## GdTaRu₂ (Fm-3m)
DFT-r2SCAN results
net magnetic moment μ: 1.75 μB per atom